Computed values

Formula; Space group; System; Functional; Remark; Result
reaction Rh(C2H4)2(Cp)* → Rh(C2H4)(Cp)* + C2H4* on Rh(111) precovered with 7.6 CO per nm²; -; lateral cell area: 1.57 nm²; r²SCAN+rVV10//rev-vdW-DF2; "the same calculation in rev-vdW-DF2 missed its lab check on clean surfaces' barriers; any barrier to entering the layer is left out; the slab's lower magnetic state isn't used"; apparent activation energy relative to the gas-phase reactant -0.35 eV
amorphous In-Ga-Zn oxide (In:Ga:Zn = 2:3:1); -; O atom (bonded to 3 In at 2.09 to 2.26 Å), defect-free, quenched sample 5; LAK on r²SCAN geometries; "such values missed their lab check; a learned potential made the glass"; C_Q (e²qQ/h) of ¹⁷O -2.57 MHz
MoCl5 adsorbed on Mo(321) precovered with 16.2 B per nm²; -; 1.11 nm² cell; RPBE//rev-vdW-DF2; "the same calculation in rev-vdW-DF2 missed its lab check on clean surfaces; it may split as it lands; an adsorbed state may be short-lived; the search may have missed a lower arrangement of the layer; the clean surface was searched harder than the layer"; adsorption energy relative to that on the clean surface (positive = destabilized) 2.75 eV
alpha-quartz germanium dioxide; P3_121, #152; Sc at the Ge position (Sc_Ge); DD-RSH-CAM; "less sure for a partly filled d or f shell; the host's gap may be too wide; this method missed its lab check"; "(−/0) charge transition level above the VBM 3.55 eV; (−/0) charge transition level below the CBM 4.83 eV"